At the r²SCAN+rVV10 level, Bi4(O2)F10 (P-1, No. 2) shows a net moment of 0.00 μB per atom.
According to r2SCAN, MgCu6Ga6 (Immm, No. 71) has a net moment of 0.00 μB per atom.
At the r2SCAN level, BeSiAs2 (P-42c, No. 112) shows a net moment of 0.00 μB per atom.
According to r²SCAN+rVV10, TlBi (I41/amd, No. 141) has a net moment of 0.00 μB per atom.
According to r2SCAN, AgCuSb2Se4 (C2/c, No. 15) has a net moment of 0.00 μB per atom.
According to r2SCAN, NiAs-type VTe has a net moment of 0.00 μB per atom.
According to r2SCAN, LiBiS2 (I41/amd, No. 141) has a net moment of 0.00 μB per atom.
According to r2SCAN, ScGeSbTe4 (Pnma, No. 62) has a net moment of 0.00 μB per atom.
At the r2SCAN level, HfZrSi (Fmmm) shows a net moment of 0.00 μB per atom.
According to r2SCAN, Tc2GaAlGe2 (P4mm, No. 99) has a net moment of 0.00 μB per atom.
At the r2SCAN level, TlAlTe2 (I4/mcm, No. 140) shows a net moment of 0.00 μB per atom.
At the r²SCAN+rVV10 level, ZnGa4P4S (Imm2, No. 44) shows a net moment of 0.00 μB per atom.
At the r2SCAN level, HgAl2GeSb4 (I-42m, No. 121) shows a net moment of 0.00 μB per atom.
According to r2SCAN, Ti3W2Zn (P4/mmm) has a net moment of 0.00 μB per atom.
According to r2SCAN, Cu2Ta4O11 (C2/c, No. 15) has a net moment of 0.00 μB per atom.
According to r²SCAN+rVV10, zinc-blende AlAs (F-43m, No. 216) has a net moment of 0.00 μB per atom.
At the r2SCAN level, Ta3VMo2Si12 (C222, No. 21) shows a net moment of 0.00 μB per atom.
According to optB86b-vdW, In2Se3 (Cm, No. 8) has a net moment of 0.00 μB per atom.
According to r2SCAN, Te2SO7 (Pmn21, No. 31) has a net moment of 0.00 μB per atom.
According to r2SCAN, 12H-SiAlON (Al5SiO2N5) (P63mc, No. 186) has a net moment of 0.00 μB per atom.
At the r²SCAN+U level, Rh2WO6 (P321) shows a net moment of 0.00 μB per atom.
According to r2SCAN, Hf3SnN (Cmcm) has a net moment of 0.00 μB per atom.
According to r2SCAN, KCu3AuTe2 (P4/nmm, No. 129) has a net moment of 0.00 μB per atom.
According to r2SCAN, LiGa2 (Imma) has a net moment of 0.00 μB per atom.
According to B3LYP, KAlTi7O16 (Pm) has a net moment of 0.00 μB per atom.
At the MS2 level, Y3CuH4 (P4/mmm, No. 123) shows a net moment of 0.00 μB per atom.
According to r2SCAN, TiW3C3 (Pm-3m, No. 221) has a net moment of 0.00 μB per atom.
At the r2SCAN level, Rb4Pt3S5 (Fmmm, No. 69) shows a net moment of 0.00 μB per atom.
According to r²SCAN+rVV10, TlAgMn3Te4 (Ima2, No. 46) has a net moment of 0.00 μB per atom.
According to r²SCANh, MgIn2GeN4 (Pc, No. 7) has a net moment of 0.00 μB per atom.
At the r²SCAN+U level, Ca2CuNi2V3O12 (Iba2, No. 45) (remark: the magnetic order is undecided) shows a net moment of 0.00 μB per atom.
According to HSE06, Lu4V3IrB16 (Pm) (remark: the magnetic order is undecided) has a net moment of 0.00 μB per atom.